{"formula": "Al4C2Ge", "sg": "R3m", "xc": "rev-vdW-DF2", "density of states within about 0.2 eV of the Fermi level [states/eV per atom]": 0.259}
{"formula": "CuBO2", "sg": "No. 14", "xc": "GGA-PBEsol", "volume [Å³/atom]": 11}
{"formula": "Ca2ZrSnO6", "sg": "No. 123", "xc": "DFT-LDA", "electron effective mass [m_e]": 0.37}
{"formula": "MgCdPCl", "sg": "No. 25", "xc": "PET-OMat-S (machine-learned potential)", "remark": "without LO-TO splitting", "highest zone-center phonon [cm-1]": 385}
{"formula": "W2PtNi", "sg": "No. 47", "xc": "SevenNet-l3i5 (machine-learned potential)", "volume [Å³/atom]": 15}
{"formula": "Cs3Bi", "sg": "No. 225", "xc": "GGA-PBE", "formation energy [eV/atom]": -0.3}
{"formula": "Zr3Ta3Sb4", "sg": "Amm2", "xc": "GGA-PBEsol", "remark": "doubtful", "density of states within about 0.2 eV of the Fermi level [states/eV per atom]": 0.774}
{"formula": "AgAl", "sg": "No. 59", "xc": "MACE-MPA-0 (machine-learned potential)", "remark": "without LO-TO splitting", "highest zone-center phonon [cm-1]": 255}
{"formula": "Ga2NI", "sg": "No. 187", "xc": "rVV10", "density of states within about 0.2 eV of the Fermi level [states/eV per atom]": 0.186}
{"formula": "Sn6C5Ge", "sg": "No. 156", "case": "at 2 GPa", "xc": "PBE+D3", "calculated band gap [eV]": 0.0}
{"formula": "Na2La2Sn3O10", "sg": "No. 139", "xc": "SevenNet-l3i5+D3(BJ) (machine-learned potential)", "remark": "without LO-TO splitting", "highest zone-center phonon [cm-1]": 766}
{"formula": "SnGeSi2O8", "sg": "No. 5", "xc": "rigid-ion Morse (force field)", "volume [Å³/atom]": 20}
{"formula": "Pb2NbSnO6", "sg": "P4/mmm", "xc": "SevenNet-l3i5 (machine-learned potential)", "volume [Å³/atom]": 14}
{"formula": "Sr2ZrSnO6", "sg": "No. 87", "case": "+1% biaxial strain in the (110) plane", "xc": "GGA-PBEsol", "calculated band gap [eV]": 4.0}
{"formula": "LiPSe2", "sg": "No. 123", "xc": "WC", "remark": "doubtful", "density of states within about 0.2 eV of the Fermi level [states/eV per atom]": 0.253}
{"formula": "PdNi2Si3", "sg": "No. 99", "case": "-1% uniaxial strain along [100]", "xc": "MACE-MPA-0 (machine-learned potential)", "energy relative to the unstrained cell [meV/atom]": 0.209, "uniaxial stress, positive in tension [GPa]": -0.546}
{"formula": "Sn3SiC4", "sg": "No. 215", "case": "+1.5% biaxial strain in the (001) plane", "xc": "GGA-PBEsol", "volume [Å³/atom]": 15}
{"formula": "AlPN2", "sg": "No. 12", "xc": "DFT-LDA", "lowest optical phonon at the zone centre (negative if imaginary) [cm⁻¹]": 135.5}
{"formula": "CaInNH2", "sg": "No. 187", "xc": "GGA-PBE", "remark": "doubtful: it includes the strain energy of another functional's geometry", "formation energy [eV/atom]": 0.0}
{"formula": "6R-CaSi2", "sg": "No. 166", "xc": "revPBE", "density of states within about 0.2 eV of the Fermi level [states/eV per atom]": 0.167}
{"formula": "SrCoGa", "sg": "No. 57", "xc": "GGA-PBE", "formation energy [eV/atom]": -0.1}
{"formula": "marcasite-type RuTe2", "sg": "No. 58", "case": "+2.4% uniaxial strain along [100]", "xc": "GGA-PBE", "longest distance from Te to its first shell of neighbours [Å]": 2.967, "mean transverse strain [%]": -0.644}
{"formula": "InGa3Se2S2", "sg": "No. 156", "xc": "PBE+D3(BJ)", "remark": "doubtful", "mean electronic relative permittivity": 7.338}
{"formula": "CuNi2O3", "sg": "No. 12", "xc": "GGA-PBEsol", "density of states within about 0.4 eV of the Fermi level [states/eV per atom]": 0.460, "spin polarisation near the Fermi level [%]": -9.87, "largest spin moment on one atom [μB]": 1.211}